Calculated properties

## Ni₂IrPt in #166
r2SCAN results
worst-axis resistivity scaling figure of merit ρ_0 × λ: 13.9 ×10⁻¹⁶ Ω m²

## Ba₄SrGaAl₅ in #187
r2SCAN results
worst-axis resistivity scaling figure of merit ρ_0 × λ: 69.7 ×10⁻¹⁶ Ω m²

## LaPdTl in #189
r2SCAN results
worst-axis resistivity scaling figure of merit ρ_0 × λ: 26.5 ×10⁻¹⁶ Ω m²

## Pd₆ZnAl in #65
r2SCAN results
worst-axis resistivity scaling figure of merit ρ_0 × λ: 15.7 ×10⁻¹⁶ Ω m²

## Ir₁₁Zn₆B₅ in #25
r2SCAN results
worst-axis resistivity scaling figure of merit ρ_0 × λ: 32.2 ×10⁻¹⁶ Ω m²

## YAgAl₄Ge₂ in #166
r2SCAN results
worst-axis resistivity scaling figure of merit ρ_0 × λ: 111 ×10⁻¹⁶ Ω m²

## Y₂Sc₃Pt₂ in #12
r2SCAN results
worst-axis resistivity scaling figure of merit ρ_0 × λ: 41.9 ×10⁻¹⁶ Ω m²
spin polarization of the current: 14 %

## TaPd₉Al₂ in #123
r2SCAN results
worst-axis resistivity scaling figure of merit ρ_0 × λ: 26.9 ×10⁻¹⁶ Ω m²